DFT results

substrate-free Hf<sub>0.5</sub>Zr<sub>0.5</sub>O<sub>2</sub> film with a thickness of 8 cation layers, cut parallel to the (101) plane of the polar Pca21 crystal, polar axis c, Hf and Zr in alternate planes, with 1 × (O replaced by N on the positive face and H⁺ added on the negative face) per 37 Å² cell | r2SCAN+rVV10 (remark: not checked against measurements) | effective coordination number in cation layer 7 (counted from the polarization's positive face): 6.5 | effective coordination number in cation layer 8 (counted from the polarization's positive face): 5.0
t-ZrO<sub>2</sub> (100) slab in vacuum (P42/nmc, 16 cation layers), orientation given in the axes of a 3.6 × 3.6 × 5.2 Å cell, both faces clean | r2SCAN+rVV10 (remark: not checked against measurements) | effective coordination number in cation layer 7 (counted from the surface, mean of both faces): 6.6 | effective coordination number in cation layer 8 (counted from the surface, mean of both faces): 6.7
substrate-free HfO<sub>2</sub> film with a thickness of 8 cation layers, cut parallel to the (011) plane of the polar Pca21 crystal, polar axis [001], NH<sub>3</sub>-covered surfaces (1 NH<sub>3</sub>/37 Å² each) | r2SCAN+rVV10 (remark: not checked against measurements; it may have no barrier to the lower form; only metastable) | effective coordination number in cation layer 7 (counted from the polarization's positive face): 6.4 | effective coordination number in cation layer 8 (counted from the polarization's positive face): 5.8